Calculated properties

a rutile-type VF₂(001) slab (8.1 Å thick film) was studied in HSE06, where its magnetic moment per atom equals 1.00 Bohr magnetons per atom. Within PBEsol, a FeMoSi₂(001) slab in P2₁, #4 (4.7 Å thick film) is found to have a magnetic moment per atom of 0.62 Bohr magnetons per atom. Within r²SCAN, CsCl-type HfCo (remark: not the ground state; doubtful) is found to have a magnetic moment per atom of 0.47 Bohr magnetons per atom. a Fe₃Sn(110) slab in Fm3̄m, #225 (4.2 Å thick film) was studied in LDA, where its magnetic moment per atom equals 1.74 Bohr magnetons per atom.